Computed values

- BiSb₇Te₁₂ (space group C2/m): r2SCAN+rVV10 square root of the a-axis mean-square displacement of Te at 298 K 0.117 Å, u_rms(Te) along b at 298 K 0.115 Å, r.m.s. amplitude of thermal vibration of Te along the c-axis at T = 298 K 0.122 Å
- FeNbS5 (space group P21/m): r2SCAN+rVV10 average on-site harmonic force constant for iron 111 N/m, average on-site harmonic force constant for niobium 304 N/m, average on-site harmonic force constant for sulfur 146 N/m